Simulation summary

[SCAN] KAuC2 in P4/mmm: calculated band-gap energy = 2.12 eV
[DFT-r2SCAN] Ag6Al in C2/m: average DOS within approximately ±0.2 eV of the Fermi level = 0.272 states/eV per atom
[DFT-HSE06] orthorhombic In1 Na1 S1 in Cmcm: volume = 25.4 A^3/atom
[r2SCAN+D3(BJ)] MgCdZn4S6 in P3m1: hole effective mass (harmonic mean over directions) = 0.643 mₑ
[DFT-r2SCAN] trigonal C4 Si1 Ta1 V2 in P3m1, under biaxial strain of -2% in the (10-10) plane: average DOS within approximately ±0.2 eV of the Fermi level = 0.569 states/eV per atom, ΔE vs. the undeformed cell = 11.48 meV per atom, half-trace of the in-plane stress tensor (compression negative) = -7.938 GPa
[MACE-MPA-0 (machine-learned potential)] tetragonal Ga2 Y1 Zn2 in I4/mmm: heat of formation = -0.43 eV per atom
[MACE-MPA-0 (machine-learned potential)] NaAl2BiO6 in R3: volume = 10.8 A^3/atom
[DFT-PBEsol] rhombohedral Ir1 Na1 S2 in R-3m (remark: doubtful: two programs disagree under PBEsol): c-axis lattice thermal conductivity at room temperature = 1.773 W/mK